DFT results

HSE06 + spin-orbit coupling gives p-type carriers in SrCa2Te3 in Immm a thermopower S with 1e+18 carriers/cm³ at 600 K of 543 μV K⁻¹, a thermopower S with 1e+19 carriers/cm³ at 600 K of 346 μV K⁻¹, a thermopower S with 1e+20 carriers/cm³ at 600 K of 161 μV K⁻¹ and a thermopower S with 1e+21 carriers/cm³ at 600 K of 49 μV K⁻¹.

HSE06 + spin-orbit coupling predicts that electron carriers in NaCuTiS3 in Pnma has a thermopower S with 1e+18 carriers/cm³ at 600 K of -680 μV K⁻¹, a thermopower S with 1e+19 carriers/cm³ at 600 K of -483 μV K⁻¹, a thermopower S with 1e+20 carriers/cm³ at 600 K of -284 μV K⁻¹ and a thermopower S with 1e+21 carriers/cm³ at 600 K of -92 μV K⁻¹.

HSE06 + spin-orbit coupling gives p-type carriers in SrSbF5 in Pbcm a thermopower S with 1e+18 carriers/cm³ at 600 K of 728 μV K⁻¹, a thermopower S with 1e+19 carriers/cm³ at 600 K of 530 μV K⁻¹, a thermopower S with 1e+20 carriers/cm³ at 600 K of 333 μV K⁻¹ and a thermopower S with 1e+21 carriers/cm³ at 600 K of 152 μV K⁻¹.

HSE06 + spin-orbit coupling predicts that holes in SrY2Si3O10 in P-1 (remark: The holes are so heavy that they may hop rather than move in bands, which the calculation assumes) has a thermopower S with 1e+18 carriers/cm³ at 600 K of 778 μV K⁻¹, a thermopower S with 1e+19 carriers/cm³ at 600 K of 580 μV K⁻¹, a thermopower S with 1e+20 carriers/cm³ at 600 K of 382 μV K⁻¹ and a thermopower S with 1e+21 carriers/cm³ at 600 K of 186 μV K⁻¹.

r²SCAN + spin-orbit coupling gives p-type carriers in InAsO3 in R3m a thermopower S with 1e+18 carriers/cm³ at 600 K of 800 μV K⁻¹, a thermopower S with 1e+19 carriers/cm³ at 600 K of 602 μV K⁻¹, a thermopower S with 1e+20 carriers/cm³ at 600 K of 407 μV K⁻¹ and a thermopower S with 1e+21 carriers/cm³ at 600 K of 228 μV K⁻¹.

r²SCAN + spin-orbit coupling predicts that p-type carriers in SrZn2As2 in P-3m1 (remark: The undoped crystal's own electrons and holes change the coefficient by 10 μV/K or more up to 10¹⁹ per cm³ at 900 K, and the second set's often at heavier doping and lower temperature too. Those values hang on the gap, and on giving electrons and holes the same relaxation time. r2SCAN usually makes a gap too narrow. HSE06 gives these bands a gap of 1.05 eV) has a thermopower S with 1e+18 carriers/cm³ at 600 K of 490 μV K⁻¹, a thermopower S with 1e+19 carriers/cm³ at 600 K of 307 μV K⁻¹, a thermopower S with 1e+20 carriers/cm³ at 600 K of 146 μV K⁻¹ and a thermopower S with 1e+21 carriers/cm³ at 600 K of 58 μV K⁻¹.

r²SCAN + spin-orbit coupling gives electron carriers in Ag3Hg2In3Te8 in P-4 (remark: The undoped crystal's own electrons and holes change the coefficient by 10 μV/K or more up to 10¹⁸ per cm³ at 600 K and up to 10¹⁹ at 900 K, and the second set's often at heavier doping and lower temperature too. Those values hang on the gap, and on giving electrons and holes the same relaxation time. r2SCAN usually makes a gap too narrow. HSE06 gives these bands a gap of 0.48 eV) a thermopower S with 1e+18 carriers/cm³ at 600 K of -120 μV K⁻¹ and a thermopower S with 1e+19 carriers/cm³ at 600 K of -89 μV K⁻¹.

r²SCAN + spin-orbit coupling gives electron carriers in CsK2Ho(PO4)2 in P-3m1 a thermopower S with 1e+18 carriers/cm³ at 600 K of -494 μV K⁻¹, a thermopower S with 1e+19 carriers/cm³ at 600 K of -299 μV K⁻¹, a thermopower S with 1e+20 carriers/cm³ at 600 K of -133 μV K⁻¹ and a thermopower S with 1e+21 carriers/cm³ at 600 K of -49 μV K⁻¹.

HSE06 + spin-orbit coupling predicts that p-type carriers in Ag2CdSnTe3S in Cm has a thermopower S with 1e+18 carriers/cm³ at 600 K of 532 μV K⁻¹, a thermopower S with 1e+19 carriers/cm³ at 600 K of 348 μV K⁻¹, a thermopower S with 1e+20 carriers/cm³ at 600 K of 191 μV K⁻¹ and a thermopower S with 1e+21 carriers/cm³ at 600 K of 92 μV K⁻¹.

r²SCAN + spin-orbit coupling predicts that electron carriers in La3AlO6 in Cmc2_1 has a thermopower S with 1e+18 carriers/cm³ at 600 K of -729 μV K⁻¹, a thermopower S with 1e+19 carriers/cm³ at 600 K of -531 μV K⁻¹, a thermopower S with 1e+20 carriers/cm³ at 600 K of -335 μV K⁻¹ and a thermopower S with 1e+21 carriers/cm³ at 600 K of -152 μV K⁻¹.

HSE06 + spin-orbit coupling predicts that electron carriers in TlScMo2O8 in P-3m1 has a thermopower S with 1e+18 carriers/cm³ at 600 K of -718 μV K⁻¹, a thermopower S with 1e+19 carriers/cm³ at 600 K of -519 μV K⁻¹, a thermopower S with 1e+20 carriers/cm³ at 600 K of -322 μV K⁻¹ and a thermopower S with 1e+21 carriers/cm³ at 600 K of -131 μV K⁻¹.

r²SCAN + spin-orbit coupling gives p-type carriers in LaAg5F8 in I-4m2 (remark: The undoped crystal's own electrons and holes change the coefficient by 10 μV/K or more up to 10¹⁹ per cm³ at 900 K, and the second set's often at heavier doping and lower temperature too. Those values hang on the gap, and on giving electrons and holes the same relaxation time. r2SCAN usually makes a gap too narrow. HSE06 gives these bands a gap of 2.62 eV; The holes are so heavy that they may hop rather than move in bands, which the calculation assumes) a thermopower S with 1e+18 carriers/cm³ at 600 K of 803 μV K⁻¹, a thermopower S with 1e+19 carriers/cm³ at 600 K of 604 μV K⁻¹, a thermopower S with 1e+20 carriers/cm³ at 600 K of 406 μV K⁻¹ and a thermopower S with 1e+21 carriers/cm³ at 600 K of 204 μV K⁻¹.